Task: estimate the r2SCAN on r2SCAN+rVV10 geometries result for a C atom (bonded to 2 H, N and C; one of 4 alike) of intact adsorbed Zr(NEtMe)4 on clean (100) surface of MgO (surface coverage 0.71 nm⁻²).
Answer: Bader charge of C (ground state) 0.37 e, Bader charge of C (with the core hole, counting its charge) -0.73 e, adsorbate's gain of Bader electrons with the core hole (which overstates the charge transfer) 0.12 and range of the initial-state C 1s shifts over the like atoms (highest less lowest) 0.52 eV

Task: estimate the harmonic transition-state theory on rev-vdW-DF2 result for the elementary step AlH$_{3}$Cl* + TaCl$_{4}$* → TaHCl$_{4}$* + AlH$_{2}$Cl* on Al-terminated Al$_{3}$Ta(110) (remark: this method missed its lab check on barriers; a lower path, on which other bonds change too, may exist).
Answer: log10 of the backward rate constant in s⁻¹ (300 °C, per site at unit coverages) 6.8

Task: estimate the r²SCAN result for an O atom (bonded to 2 In and 1 Zn; 3.22 Å from the defect) at an O vacancy (charge +2; the missing O was bonded to 2 In and 2 Zn; nearest metals Zn at 2.1 Å, In at 2.3 Å, In at 2.5 Å, Zn at 3.0 Å and Zn at 3.1 Å) in indium zinc oxide (amorphous, 1 In per 1 Zn) (remark: such values missed their lab check; a learned potential made the glass).
Answer: quadrupole coupling C_Q of ¹⁷O 4.56 MHz and field-gradient asymmetry η 0.40

Q: What does LDA give for wurtzite GaN with Mg on 12.5% of the cation sites and Si on 12.5% of the cation sites (stress-free, one quasi-random Ga36Mg6Si6N48 cell, single domain) (remark: the same calculation in r2SCAN+rVV10 missed its lab check)?
A: The piezoelectric constant d33 is 3.4 pm/V, the piezoelectric constant d31 is -1.7 pm/V, the piezoelectric constant d15 is -3.6 pm/V and the piezoelectric constant d33,f of a clamped film (along c) is 2.50 pm/V.

Task: estimate the PBEsol ΔSCF on r2SCAN+rVV10 geometries result for a surface In atom (bonded to 3 P, and to S of the adsorbate; 0.4 Å below the adsorbate-free surface's top heavy atom) beside intact adsorbed EtSH on bare InP(110) (coverage 0.68 per nm²) (remark: its lab check passed, but had no case like this; its calibration, in a metal, may not carry over).
Answer: core-level In 3d5/2 binding energy (from the vacuum level of the adsorbate-free surface, calibrated to one measured line) 449.20 eV

Task: estimate the transition-state theory on PBE0-D3(BJ) result for the gas-phase reaction Co(dmap)3 + H2O → Co(OH)(dmap)2 + Hdmap (dmap: 1-dimethylamino-2-propoxo) (remark: not checked against measurements; a ground state's spin is unsure; the barrier from the reactants' complex may be much higher).
Answer: log10 of the rate per molecule in s⁻¹ under 100 Pa of the co-reactant (200 °C) 0.6, log10 of the rate per molecule in s⁻¹ under 100 Pa of the co-reactant (300 °C) 0.8 and log10 of the rate per molecule in s⁻¹ under 100 Pa of the co-reactant (400 °C) 1.0

Q: What does r2SCAN ΔSCF on r2SCAN+rVV10 geometries give for an Al atom (in AlCl2; bonded to 2 Cl, and to 3 O of the surface) of the adsorbed product of the step O-H* + AlCl3 → O-AlCl2* + HCl on hydroxylated α-Al2O3(0001), with 15.3 bridging OH per nm² (coverage 0.73 per nm²) (remark: its lab check passed, but had no case like this; its calibration, in a metal, may not carry over; the product may have lower forms)?
A: The core-level Al 2p3/2 binding energy (from the vacuum level of the adsorbate-free surface, calibrated to one measured line) is 78.68 eV.

Q: What does r²SCAN give for an In atom (bonded to 5 O; 3.80 Å from the defect) at an O vacancy holding one H (charge -1; as H on metal; the missing O was bonded to 1 In, 1 Ga and 2 Zn; nearest metals Ga at 1.9 Å, In at 2.2 Å, Zn at 2.2 Å, Zn at 2.7 Å and Zn at 3.6 Å) in InGaZnO$_{4}$ (amorphous, quench rate = 270 K/ps) (remark: not checked against measurements; a learned potential made the glass; it may ionize in a larger cell; metals trap two of the electrons, and in HSE06 such forms are almost never as stable as charge +1; without the cell's charged background, about 0.2 eV higher per unit of positive charge; with the core hole its sign may differ)?
A: The initial-state In 1s binding-energy shift (relative to its element's mean in the defect-free film) is 0.21 eV and the initial-state In 1s binding-energy shift (relative to the same atom without the defect) is 0.15 eV.

Task: estimate the DD-PBE0 on HSE06 geometries result for the fluorine–fluorine complex (F$_\text{i}$–F$_\text{i}$) in alpha-quartz silica in P3$_{2}$21 (charge -1, spin 1/2, about C1 symmetry, nucleus: O with 2 Si at 1.66 to 1.85 Å, with the most spin) (remark: this charge is never the stable one; HSE06, which gave the structure, may spread the hole too far).
Answer: isotropic ¹⁷O hyperfine coupling a -71.7 MHz, axial ¹⁷O hyperfine coupling b (A∥ = a + 2b) -106 MHz and net spin on the atom (in its Voronoi cell) 0.666 electrons

Q: What does PBEsol on r2SCAN geometries give for an extra Ru atom in organosilicate low-k glass (SiCOH) with one methyl group bonded to each Si (in charge state 0, mean value across supercells) (remark: not checked against measurements; the glass is a bond-switching model; a saddle is unconfirmed; a lower path may be missing; an electronic state is unsure)?
A: The barrier to migrate 10 Å from its lowest site is 3.27 eV.

Task: estimate the r2SCAN + transition-state theory with a kT/h prefactor result for an oxygen vacancy (V_O) in the vicinity of the β-Ga$_{2}$O$_{3}$($\bar{2}$01)/amorphous Al$_{2}$O$_{3}$ interface (1.1 Å into the amorphous Al2O3 from interface 1, total charge 0, reaction: the O vacancy + H2 → 2 H on its cations) (remark: one path at one site in one model; not checked against measurements).
Answer: log10 of the zero-point-corrected forward rate per second (at 125 °C) 8.9, log10 of the zero-point-corrected forward rate per second (at 400 °C) 10.8, log10 of the zero-point-corrected reverse rate per second (at 125 °C) -19.8 and log10 of the zero-point-corrected reverse rate per second (at 400 °C) -6.2

Task: estimate the harmonic transition-state theory on rev-vdW-DF2 result for the reaction cyclo[C(O)CCHCHCHCHCHCH]* → cyclo[C(O)CCCHCHCHCHCH]* + H* on Cu(111) (remark: this method missed its lab check on barriers).
Answer: log10 of the forward rate constant in s⁻¹ (200 °C) 0.9, log10 of the forward rate constant in s⁻¹ (300 °C) 3.2, log10 of the forward rate constant in s⁻¹ (400 °C) 4.9 and log10 of the backward rate constant in s⁻¹ (300 °C, per site at unit coverages) 7.1

Q: What does r²SCAN give for an O atom (bonded to 3 In; 3.54 Å from the defect) at an O vacancy (charge +2; the missing O was bonded to 1 In, 1 Ga and 2 Zn; nearest metals Zn at 2.0 Å, Zn at 2.3 Å, In at 2.6 Å, Ga at 2.6 Å and In at 3.3 Å) in amorphous In-Ga-Zn oxide (In:Ga:Zn = 3:1:2) (remark: such values missed their lab check; a learned potential made the glass)?
A: The quadrupole coupling C_Q of ¹⁷O is 4.55 MHz and the field-gradient asymmetry η is 0.63.

Q: What does scalar-relativistic LDA give for an isolated neutral K–In atom pair (lowest-energy electronic solution found, head-on encounter, energy as E$_{CM}$) (remark: not checked against measurements)?
A: The distance of closest approach (at 1 eV) is 2.306 Å, the distance of closest approach (at 3 eV) is 2.052 Å, the distance of closest approach (at 10 eV) is 1.721 Å, the distance of closest approach (at 30 eV) is 1.417 Å, the distance of closest approach (at 100 eV) is 1.094 Å and the distance of closest approach (at 300 eV) is 0.828 Å.

Q: What does DD-RSH-CAM give for yttrium replacing aluminum (Y$_\text{Al}$) in AlN (aluminum nitride)?
A: The emission width at 300 K (electron capture at charge +1) is 0.62 eV.

Q: What does ωB97M-V/SMD//B3LYP-D4 give for the combined attack of HF and H$_{3}$O⁺ on a Si(OH)F$_{2}$-OSi(OH)$_{3}$ cluster representing SiO$_{2}$ with Si–O bond rupture in aqueous medium (associative mechanism, 3 additional explicit waters, preformed etchant complex at 1 mol/L) (remark: this method missed its lab check; the change with temperature is unreliable)?
A: The Gibbs energy barrier at 80 °C (largest rise from the reactants or any minimum reached first) is 47.5 kJ/mol and the log10 of the Eyring rate per bond in s⁻¹ (80 °C, 1 mol/L of preassociated etchant) is 5.8.

Q: What does PBEsol on HSE06 geometries give for Ti on Si's site next to a vacancy of N in β-Si3N4 in P63/m (charge -3, spin 1, on the N site with 3 Si at a mean 1.74 Å, about Cs symmetry, nucleus: Si with 3 N at 1.79 to 1.84 Å and 1 Ti at 2.48 Å, 2.48 Å from the atom with the most spin, mean of 2 alike) (remark: the ground state is unsure)?
A: The net spin on the atom (in its Voronoi cell) is 0.118 electrons.

Task: estimate the r²SCAN result for an O atom (bonded to 3 Ga at 1.89 to 1.92 Å) in amorphous Ga$_{2}$O$_{3}$ (pristine, quenched model 1) (remark: such values missed their lab check; a learned potential made the glass).
Answer: quadrupole coupling C_Q of ¹⁷O 7.26 MHz and field-gradient asymmetry η 0.37

Q: What does r2SCAN + harmonic transition-state theory give for V_O near the a-Al$_{2}$O$_{3}$/a-InGaZn$_{4}$O$_{7}$ interface (0.2 Å into the amorphous InGaZn4O7 from interface 2, total charge +1, reaction: H in the O vacancy → the vacancy + H on a nearby anion) (remark: one path at one site in one model; may include a change elsewhere in the stack; the end differs between HSE06 and r2SCAN; only H's modes are counted; no tunnelling; not checked against measurements)?
A: The kinetic isotope effect on the reverse rate, hydrogen over deuterium (at 125 °C) is 6.3 and the kinetic isotope effect on the reverse rate, hydrogen over deuterium (at 400 °C) is 3.0.

Task: estimate the harmonic transition-state theory on rev-vdW-DF2 result for the reaction Ni(Cp)* → Ni(cyclo[CCHCHCHCH])* + H* on Al/Ni-terminated NiAl(110) precovered with 1.8 Ni(Cp) per nm² (slab cell with a surface area of 1.64 nm²) (remark: this method missed its lab check on clean surfaces' barriers).
Answer: log10 of the forward rate constant in s⁻¹ (200 °C) -4.5, log10 of the forward rate constant in s⁻¹ (300 °C) -1.5, log10 of the forward rate constant in s⁻¹ (400 °C) 0.7 and log10 of the backward rate constant in s⁻¹ (300 °C, per site at unit coverages) 5.1

Q: What does optB88-vdW//rev-vdW-DF2 give for AlH$_{2}$I(a) → AlHI(a) + H(a) on the Al-terminated (110) face of Al$_{3}$Ti (remark: the same calculation in rev-vdW-DF2 missed its lab check)?
A: The activation barrier from the adsorbed reactant is 0.43 eV and the energy of the transition state relative to the gas-phase reactant is -1.57 eV.

Task: estimate the transition-state theory on RPBE//r2SCAN+rVV10 result for the etch step (*Si)2(*SiCl)SiCl → the surface without it + SiCl2(g) (SiCl2 leaving, with its neighbour's Cl; biaxially strained by -2%) on (100) silicon with a 2×1 dimer reconstruction and every dimer atom singly Cl-terminated (A$_{cell}$ = 1.14 nm²) (remark: r2SCAN+rVV10 missed its lab check on barriers; for the first to leave a perfect terrace; the products lie above the transition state).
Answer: log10 of the rate constant of crossing the barrier in s⁻¹ (25 °C) -46.7, log10 of the rate constant of crossing the barrier in s⁻¹ (250 °C) -20.0 and log10 of the rate constant of crossing the barrier in s⁻¹ (600 °C) -5.7

Task: estimate the r2SCAN+rVV10 result for an unsupported (110) nanosheet comprising 8 cationic layers of m-ZrO$_{2}$ (P21/c) (ε$_{xx}$ = ε$_{yy}$ = +1.5%, clean slab) (remark: not checked against measurements).
Answer: effective coordination number in cation layer 1 (counted from the surface, mean of both faces) 5.3, effective coordination number in cation layer 2 (counted from the surface, mean of both faces) 6.4, effective coordination number in cation layer 3 (counted from the surface, mean of both faces) 6.6 and effective coordination number in cation layer 4 (counted from the surface, mean of both faces) 6.6

Task: estimate the optB88-vdW//rev-vdW-DF2 result for the reaction Rh(acac)3(g) + 9 HCOOH(g) → Rh(s) + 24 CO(g) + 39/2 H2(g) (acac: acetylacetonate) (remark: this method missed its lab check, putting depositions too far uphill).
Answer: electronic reaction energy 29.88 eV, reaction free energy with each gas at 1 bar (200 °C) 2.10 eV, reaction free energy with each gas at 1 bar (300 °C) -2.58 eV and reaction free energy with each gas at 1 bar (400 °C) -7.28 eV